Simulation summary

At the RPBE + defect scattering theory level, off-center O on Pt's site in Pt2Al3 (space group P-3m1) (remark: not checked against measurements) shows an average residual resistivity per at.% over crystal directions, dilute limit of 25.7 μΩ cm per at.%. At the r2SCAN+rVV10 level, the band of the rock of CH3 bonded to Si (the highest in wavenumber of 3 such; 3 modes per cell) at the reacting site after the step O-H* + SiMe3(NMe2) → O-SiMe3* + HNMe2 on hydroxylated monoclinic ZrO2(-111), with 4.5 bridging OH per nm² (1.3 nm² cell) (remark: such values missed their lab check in r2SCAN+rVV10; the product may have lower forms) shows a position of the band's lowest-lying mode in the harmonic approximation of 831 cm⁻¹ and a highest harmonic frequency in the band of 857 cm⁻¹. According to ωB97M-V//ωB97X-D3(BJ), gaseous MoCl4(NH2) (name: amidotetrachloromolybdenum) (remark: not checked against measurements; unsure, as CCSD(T) disagrees) has a first vertical ionization energy of 9.37 eV. According to PBEsol ΔSCF on r2SCAN+rVV10 geometries, a Si atom (in C7H18NSi, which has no bond to the surface; bonded to N and 3 C) of reacted trimethyl(pyrrolidino)silane (turned into C7H18NSi (with H from the slab, with no bond to the surface)) on non-crystalline SiO2 carrying 4.1 OH per nm² of surface (coverage 0.69 per nm²) (remark: not checked against measurements; one small patch, and a learned potential made the glass; the surface is metastable, as it has a lower form; other products may be lower) has a core-level Si 2p3/2 binding-energy shift (relative to Si bonded to N and 3 C in gaseous SiMe3(NC4H8)) of 1.28 eV.